DFT results

Calculations on ordered PtSe1.5Te0.5 (space group P3m1) (-1.6% (0001) biaxial strain) with vdW-DF-C09 yield a near-Fermi-level density of states (DOS, window half-width ≈ 0.2 eV) of 0.563 states/eV per atom, a strain energy per atom of 4.689 meV/atom and an avg. in-plane stress (+ = tension) of -2.141 GPa.